{"compound": "monoclinic ZrO2", "space_group": "P2_1/c", "system": "Cu_Zr defect, charge +2, spin 3/2, about C1 symmetry, nucleus: O with 3 Zr at 2.19 to 2.27 Å, 6.23 Å from the atom with the most spin", "method": "r2SCAN on HSE06 geometries", "remark": "a lower, rearranged state exists; the ground state is unsure", "quadrupole coupling eQVzz/h of ¹⁷O [MHz]": -11.7, "net spin on the atom (in its Voronoi cell) [electrons]": 0.681}